DFT results

- La6Ir2In [C2/m]: DFT-r2SCAN unscreened plasma energy of free electrons 2.59 eV, least unscreened plasma energy over polarisations 2.28 eV, lowest plasmon 10.98 eV, plasmonic quality −ε1/ε2 at 633 nm 0.18, sunlight absorbed by an opaque piece 40 %, daylight through a 10 nm film 25 %
- Ba4F4Fe3S6 [Pnma]: DFT-HSE06 calculated least direct gap 2.13 eV
- S4Tl4Zr [P-1]: r2SCAN+rVV10 shifted to the HSE06 gap refractive index at 589 nm (at 5° from c) 3.52, refractive index at 589 nm (at 31° from a) 3.62, refractive index at 589 nm (at 26° from b) 3.63
- GeSe2Sr [Pmn21]: r2SCAN+rVV10 energy above hull 114 meV/atom, cohesive energy 4.07 eV/atom, density 4.84 g/cm³
- AlFeS7Y3 [P63]: DFT-r2SCAN field gradient Vzz (Y) -5.90 ×10²¹ V/m², field gradient's asymmetry (Y) 0.06, field gradient Vzz (Fe) 15.4 ×10²¹ V/m², field gradient's asymmetry (Fe) 0.11, field gradient Vzz (Al) -0.23 ×10²¹ V/m², field gradient's asymmetry (Al) 0.36
- MgRuSn [Imma]: DFT-r2SCAN volume 20.1 Å³ per atom
- I6Rb4Yb [R-3c]: r2SCAN+rVV10 shear modulus 7.7 GPa, Young's modulus 19.4 GPa, Poisson ratio 0.25, density 4.32 g/cm³, hydrostatic bulk modulus 13.2 GPa, universal anisotropy index 0.15
- manganese(III) arsenate [P21/c]: r2SCAN+U field gradient Vzz (As) 2.27 ×10²¹ V/m², field gradient's asymmetry (As) 0.97, quadrupole coupling size (As) 17.1 MHz, highest NQR line (As) 9.78 MHz
- CrLa4OSe6 [Pmn21]: DFT-r2SCAN calculated band gap 0.40 eV
- NbPd6Pt2 [C2/m]: DFT-r2SCAN field gradient Vzz (Nb) 3.02 ×10²¹ V/m², field gradient's asymmetry (Nb) 0.43, quadrupole coupling size (Nb) 23.3 MHz, highest NQR line (Nb) 3.83 MHz
- KPuI4 [Cmc21]: r2SCAN+U magnetic moment 0.00 μB per atom
- CsNpO8V2 [C2/m]: DFT-r2SCAN magnetic moment 0.17 μB per atom